C<sub>24</sub>H<sub>30</sub>Cl<sub>2</sub>N<sub>6</sub>Pd (P-1, no. 2) by r2SCAN+rVV10 => electron effective mass at 5° from the a axis 26 m₀